| formula | symmetry | case | functional | remark | result | experiment |
|---|---|---|---|---|---|---|
| HF2⁻ attack on Si(SiH3)(OH)2-H (a cluster representing silicon) with Si–H cleavage in water | - | 3 extra explicit H2O, [etchant] = 1 M, associative pathway | ωB97M-V/C-PCM//B3LYP-D4 | this method missed its lab check | relative Gibbs energy of the pre-reactive complex (25 °C, separated reactants as zero) 9.4 kJ mol⁻¹; ΔG of TS1 for Si-F bond formation at 25 °C with respect to the separate reactants 49.7 kJ mol⁻¹; ΔG of the adduct intermediate with respect to the separate reactants at 25 °C 26.0 kJ mol⁻¹; Gibbs free energy of TS2 (Si–H bond cleavage with H transfer) relative to the separated reactants at 25 °C 46.1 kJ mol⁻¹; ΔG(separated reactants → product complex) at 25 °C -88.9 kJ mol⁻¹ | - |
| regular-density glassy SiO2 (structure created by bond switching) | - | one H2O molecule, at the TS, bottleneck of one cell, ring = 8 Si + 8 O, d(bottleneck center–nearest atom) = 2.4 Å in the unperturbed host, guest–host d_min = 1.85 Å for H···O | r2SCAN+rVV10 | the glass is a bond-switching model | harmonic wavenumber ν̃ of the highest-frequency guest mode in a rigid glass matrix 3800 cm⁻¹; 2nd highest harmonic frequency from the guest-only partial Hessian 3730 cm⁻¹; ω_harm of the guest (3rd highest mode, fixed host) 1640 cm⁻¹; 4th highest harmonic normal-mode frequency of the gas species with the glass network fixed 500 cm⁻¹; 5th highest harmonic normal-mode frequency of the gas species with the glass network fixed 410 cm⁻¹; 6th highest harmonic normal-mode frequency of the gas species with the glass network fixed 280 cm⁻¹ | - |
| gas-phase reaction Rh(CO)3(NO) → Rh(CO)3 + NO | - | - | ωB97M(2)//PBE0-D3(BJ) | not checked against measurements | bond dissociation enthalpy at 298 K 188.3 kJ mol⁻¹ | - |
| diamond-cubic Ge | Fd-3m | N on Ge's site next to a vacancy of Ge, net spin 0 μB at charge -1 and 1 μB at charge -2 | HISS + one-dimensional multiphonon theory with HSE06 coupling | the spin is unsure; from an extrapolated curve; other routes probably dominate; such values missed their lab check badly, and real capture can be far faster | direct nonradiative multiphonon electron capture cross section at T = 300 K, initial charge state -1 7e-19 cm² | - |
| amorphous In-Ga-Zn oxide (In:Ga:Zn = 3:2:1) | - | O atom (bonded to 2 In and 2 Ga; 3.50 Å from the defect) at an O vacancy holding two H (charge +2; as one H on metal and a hydroxyl; the missing O was bonded to 2 In, 1 Ga and 1 Zn; nearest metals Ga at 1.9 Å, Zn at 2.4 Å, In at 2.7 Å, In at 3.0 Å and In at 3.7 Å) | DFT-r2SCAN | such values missed their lab check; a learned potential made the glass; the sign means little, as η is near 1 | ¹⁷O quadrupole coupling constant (C_Q) -3.16 MHz; asymmetry parameter of the nuclear quadrupole interaction 0.97 | - |
| α-ThSi2-type lanthanum disilicide | I4_1/amd, No. 141 | r2SCAN-optimized geometry | r2SCAN + Boltzmann transport with a constant relaxation time | this method missed its lab check on Hall coefficients for a constant mean free path | ordinary Hall coefficient for B ∥ a and ωcτ ≪ 1 at 295 K (RH < 0 for electrons) -2.57 ×10⁻¹⁰ m³/C; ordinary weak-field Hall coefficient at 295 K with the field along the c axis (negative for electron-like carriers) 1.03 ×10⁻¹⁰ m³/C; direction-averaged ordinary low-field Hall coefficient RH at 295 K (negative for electrons) -1.37 ×10⁻¹⁰ m³/C | - |
| amorphous Ta2O5 with 4.7 OH per nm² | - | reaction [C5H7O2]* + MoCl5 → Cl* + [C5H7O2]MoCl4* at a full inhibitor layer of acetylacetone (enol) (bound by Hacac + OH* → C5H7O2* + H2O; 3.1 per nm²), less one molecule per cell,, 1.27 nm² cell, gas at 10 Pa | transition-state theory on r2SCAN+rVV10 | not checked against measurements; in the adsorbed product the ligand only bridges to the surface; one patch of a glass that a learned potential made; the product can fall back, so it assumes a further step that takes 1 s; the slab has a lower form; with estimated vibrations | log₁₀ of the net reaction rate per surface site (s⁻¹) at 250 °C, side reactions ignored -5.9; log₁₀ of the net reaction rate per surface site (s⁻¹) at 400 °C, side reactions ignored -7.1; log₁₀ of the net reaction rate per surface site (s⁻¹) at 550 °C, side reactions ignored -8.2 | - |
| tetragonal (P4mm) PbTiO3(001) sandwiched between short-circuited Rh(001) electrodes | - | 17 cation planes thick, ending in PbO, fcc Rh strained to fit the film, abrupt single-domain model | r2SCAN+rVV10 | not checked against measurements | out-of-plane electric field in the film (negative when opposite to the polarization) -0.7 MV/cm | - |
| the gas-phase reaction MgCp(tBu) → MgCp + tBu | - | - | a collision-limit estimate on ωB97M-V//PBE0-D3(BJ) | not checked against measurements | maximum possible log10 k∞ at 200 °C, k∞ in s⁻¹ -5.2; maximum possible log10 k∞ at 300 °C, k∞ in s⁻¹ -1.0; maximum possible log10 k∞ at 400 °C, k∞ in s⁻¹ 1.9 | - |
| zinc-blende GaAs | F-43m | Ni on Ga's site, net spin 3 μB at charge 0 and 2 μB at charge -1 | DFT-r2SCAN | this method missed its lab check | ε(0/−1) − Ev 0.25 eV; Ec − ε(0/−1) 0.70 eV | GaAs (F-43m): defect level above the valence band 0.21 eV (for Ni, deep acceptor), defect level above the valence band 0.35 eV (for Ni, acceptor) |
| reaction RhCp(CO)2* → Rh(CO)2* + (Cp)* on Rh(111) precovered with 1.3 (Cp) per nm² | - | 1.57 nm² of surface per periodic cell | r2SCAN+rVV10//rev-vdW-DF2 | the same calculation in rev-vdW-DF2 missed its lab check on clean surfaces' barriers; it may split as it lands; DFT didn't follow the whole path; the slab's lower magnetic state isn't used | activation barrier relative to the adsorbed reactant 0.52 eV | - |
| GaN (gallium(III) nitride) | - | B–F defect pair (B_Ga–F_i), most stable geometry for each charge state | DFT-HSE06 | not checked against measurements | ε(0/−1) − Ev 1.96 eV; pressure dependence of the (0/-1) level above EV, d(ET − EV)/dP 10 meV/GPa; d[EC − ε(0/-1)]/dP 28 meV/GPa | - |
| Rh2Si | Pnma | (101) surface, outer planes as cut: Si/Si/Rh/Rh at depths of 0.0/1.0/1.3/1.5 Å, axes: 5.5 × 3.9 × 7.4 Å | optB88-vdW//rev-vdW-DF2 | not checked against measurements | work function 4.90 eV | - |
| gas-phase reaction BPhCl2 → BCl2 + Ph | - | - | CCSD(T)//PBE0-D3(BJ) | not checked against measurements | bond dissociation enthalpy at 298 K 496.1 kJ mol⁻¹ | - |
| the reaction cyclo[C(C(C)(CH3))CHCC(C)CHCH]* + O* → cyclo[C(C(C)(CH2))CHCC(C)CHCH]* + OH* on Ru(10-11) | - | - | harmonic transition-state theory on rev-vdW-DF2 | this method missed its lab check on barriers | log10 of the forward rate coefficient in s⁻¹ per surface site at 200 °C, for unit coverages of the reactants -3.3; log10 of the forward rate coefficient in s⁻¹ per surface site at 300 °C, for unit coverages of the reactants -0.5; log10 of the forward rate coefficient in s⁻¹ per surface site at 400 °C, for unit coverages of the reactants 1.4; log₁₀(k_−1/s⁻¹), reverse step, per site with θ = 1 for each reacting adsorbate, T = 300 °C 4.7 | - |
| chromium–cesium neutral-atom pair in isolation | - | putative electronic ground state | scalar-relativistic r2SCAN | - | HOMO eigenvalue at an interatomic distance of 2.2 Å -2.89 eV; HOMO eigenvalue at an interatomic distance of 2.4 Å -2.76 eV; HOMO eigenvalue at an interatomic distance of 2.6 Å -2.69 eV; HOMO eigenvalue at an interatomic distance of 2.8 Å -2.64 eV; HOMO eigenvalue at an interatomic distance of 3 Å -2.62 eV | - |